Simulation summary

Formula & System & Method & Remark & Result \\
\hline
chlorine adatom on zinc (0001) & - & r²SCAN+rVV10 & not checked against measurements & ΔE_ads from the free atom (negative = exothermic) -3.199 eV \\
Ga_As substitutional defect near the Al2O3/In0.5Ga0.5As(001) interface (cation-terminated In0.5Ga0.5As face) & depth 8.0 Å into In0.5Ga0.5As from interface 1 (top cation-terminated In0.5Ga0.5As(001)/Al2O3 interface), bonded to 2 Ga and 2 In & TASK & one site in one model; shallow levels aren't counted & stable defect charge at EF − EV = 0, with EV that of In0.5Ga0.5As 0.00 e; stable defect charge state at EF = EC of In0.5Ga0.5As -2 e \\
free-standing (010) slab of polar orthorhombic (Pca21) Hf0.5Zr0.5O2 with 6 cation layers & polar axis c, Hf and Zr in alternate planes, 2×1 cell, bare, doped with 1 La for Hf and 1 interstitial H per 53 Å² cell, dopants in the second cation layer & PBEsol on r²SCAN+rVV10 geometries & not checked against measurements & energy of solution of hexagonal La2O3 with uptake of H2O and formation of monoclinic HfO2 -0.973 eV per La; change in vacuum-level offset upon doping (face nearer the dopants minus far face) -0.03 eV \\
(101)-oriented alpha-cristobalite SiO2 with a silanol number of 4.9 OH/nm2 (all single silanols) & reaction O-Mg(C5H5)* + N2H4 → O-Mg(NHNH2)* + CpH (co-reactant's ligand exchange; following O-H* + MgCp2 → O-Mg(C5H5)* + CpH; the grafted Mg is bonded to one O and one OH of the surface), 1.63 nm² supercell & HSE06-D3(BJ)//r²SCAN+rVV10 & - & calculated energy gap of the unreacted thin slab including surface states 4.80 eV; E_HOMO − E_vac of the slab before the reaction step -6.37 eV; energy of the slab's lowest unoccupied state relative to the vacuum level before reaction -1.57 eV; calculated E_gap (thin slab, incl. surface states, TS) 4.97 eV \\